With r2SCAN+rVV10, we obtain for a (0001) slab of HfMo2O8 (#164) (O-terminated, with Mo beneath, from the bulk band edges) an electron affinity (EA) of 5.42 eV.
With hybrid DFT (HSE06), we obtain for a (001) slab of BeGeAsP (#9) (terminated by a half layer of AsP, with BeGe beneath, from the bulk band edges) an electron affinity (EA) of 4.28 eV.
With DFT (r2SCAN), we obtain for the (001) surface of α-BaZn2As2 (Pnma) (ending in As over Zn, from the bulk band edges) an electron affinity (EA) of 3.85 eV.
With hybrid DFT (HSE06), we obtain for a (10-14) slab of CsMgH3 (#166) (terminated by a half layer of Mg2H2, with 2 H beneath, from the bulk band edges) an electron affinity (EA) of 1.71 eV.
Calculations on a (100) slab of Sn3O4 (#14) (Sn-terminated, with O, O, Sn and O beneath, from the bulk band edges) with r2SCAN+rVV10 yield an electron affinity (EA) of 3.20 eV.
Calculations on the (001) surface of Ag3MgF6 (P21/c) (ending in F over Ag, from the bulk band edges) with hybrid DFT (HSE06) yield an electron affinity (EA) of 6.30 eV.
Calculations on the (0001) surface of MnTi4(PO4)6 (R-3) (ending in Ti over 3 O, from the bulk band edges) with hybrid DFT (HSE06) yield an electron affinity (EA) of 4.96 eV.
Calculations on the (0001) surface of Ba3Al3P5 (R-3c) (ending in 3 Ba over 3 P, from the bulk band edges) with r2SCAN+rVV10 yield an electron affinity (EA) of 1.38 eV.
Calculations on the (10-14) surface of KGdS2 (R-3m) (ending in S over KGd, from the bulk band edges) with hybrid DFT (HSE06) yield an electron affinity (EA) of 2.19 eV.
With hybrid DFT (HSE06), we obtain for a (10-12) slab of SrMg2As2 (#164) (As-terminated, with Mg beneath, from the bulk band edges) an electron affinity (EA) of 2.78 eV.
Calculations on a (0001) slab of CaSnIrO6 (#163) (terminated by a half layer of Ca, with 3 O beneath, from the bulk band edges) with DFT (r2SCAN) yield an electron affinity (EA) of 4.29 eV.
Calculations on a (001) slab of B (#58) (B-terminated, with B and 3 B beneath, from the bulk band edges) with hybrid DFT (HSE06) yield an electron affinity (EA) of 2.95 eV.
Calculations on the (001) surface of Cu(SCN)2 (P-1) (ending in S over C, from the bulk band edges) with r2SCAN+rVV10 yield an electron affinity (EA) of 5.39 eV.
Calculations on a (11-1) slab of petedunnite (CaZnSi2O6) (#15) (CaO-terminated, with SiO beneath, from the bulk band edges) with hybrid DFT (HSE06) yield an electron affinity (EA) of 0.95 eV.
Calculations on the (001) surface of CaPtO3 (Cmcm) (ending in CaO over O, from the bulk band edges) with hybrid DFT (HSE06) yield an electron affinity (EA) of 1.85 eV.
Calculations on a (010) slab of MoO3 (#63) (terminated by 2 O, with Mo beneath, from the bulk band edges) with DFT (r2SCAN) yield an electron affinity (EA) of 6.43 eV. Experiment gives MoO3 (Pnma) an electron affinity of 6.4 eV.